Formula & Symmetry & Case & Method & Remark & Specific surface energy [J m-2] \\
\hline
(100)-oriented Be$_{4}$MgTe$_{8}$Zn$_{3}$ surface & P$\bar{4}$ & - & r²SCAN & - & 0.5 \\
(0001)-oriented AlI$_{2}$La$_{2}$ surface & P$\bar{3}$m1 & - & r²SCAN & - & 0.0 \\
(010)-oriented CHf$_{3}$ surface & Immm & - & r2SCAN+rVV10 & - & 2.1 \\
(0001)-oriented FO$_{2}$Y surface & P$\bar{6}$m2 & - & r2SCAN+rVV10 & perhaps lowered by a distortion & 0.4 \\
(001)-oriented Ga$_{3}$InSe$_{4}$ surface & Pnma & - & r2SCAN+rVV10 & - & 0.5 \\
(11$\bar{2}$1)-oriented Bi$_{5}$Ca surface & P$\bar{3}$m1 & - & r²SCAN & - & 0.1 \\
(110)-oriented AlCoFe$_{4}$Si$_{4}$ surface & P4mm & - & r²SCAN & - & 1.9 \\
Gd4Ga2O9 & P21/c & (011) surface & r²SCAN & - & 1.1 \\
(112)-oriented La$_{2}$MoO$_{6}$ surface & I4$_{1}$/acd & - & r²SCAN & - & 0.7 \\
ZnIn22SnO32 & P-42m & (001) surface & GGA-PBEsol & - & 0.6 \\
Zr8Ta3SbO26 & Pnc2 & (100) surface & r²SCAN & - & 2.5 \\
(211)-oriented Ta$_{2}$TcW surface & Fm$\bar{3}$m & - & r²SCAN & - & 3.4 \\
Sc5TiB8O2 & P2/m & (001) surface & r²SCAN & - & 2.1 \\
Ta2NbRe2 & I4/mmm & (001) surface & r²SCAN & - & 3.6 \\
(111)-oriented Ga$_{2}$Pd surface & Fm$\bar{3}$m & - & r²SCAN & - & 1.0 \\
inverse trirutile Cr2WO6 & P42/mnm & (110) surface & r2SCAN+U & - & 1.3 \\
(110)-oriented As$_{6}$Ga$_{2}$In$_{4}$Sr$_{3}$ surface & P2/m & - & r²SCAN & - & 0.6 \\
Rb3TbF6 & I4/mmm & (310) surface & r²SCAN & perhaps lowered by a distortion & 0.1 \\
(10$\bar{1}$1)-oriented CHfNTa surface & P$\bar{3}$m1 & - & r²SCAN & - & 2.6 \\
(103)-oriented Al$_{2}$PtRu surface & P4/mmm & - & r²SCAN & - & 2.2 \\
(01$\bar{1}$2)-oriented MoO$_{3}$W surface & R3c & - & r2SCAN+U & - & 1.6 \\
NaIrSe2 & P-3m1 & (10-11) surface & r2SCAN+rVV10 & - & 0.9 \\
(0001)-oriented B$_{10}$S$_{2}$Sc$_{7}$ surface & P$\bar{6}$m2 & - & r²SCAN & - & 1.6 \\
MnAg3 & P4/mmm & (102) surface & r²SCAN & - & 1.1 \\